| crystal | case | functional | remark | unrelaxed trap level (-1 → 0, initial-state geometry) above the valence band top of amorphous Al2O3 [eV] | ionic relaxation energy in charge state 0 after a vertical transition from charge state -1 [eV] | mass-weighted structural difference between the equilibrium geometries in charge states 0 and -1 [amu^½ Å] |
|---|---|---|---|---|---|---|
| near-interface oxygen vacancy in a-Al2O3/a-SiO2 | layer: amorphous Al2O3, distance from interface 1: 4.4 Å, bonded atoms: 3 Al | HSE06 | one site in one model; one charge is only metastable; the glass itself may hold the carrier; this method missed its lab check; includes rebonding | 4.04 | 1.41 | 3.7 |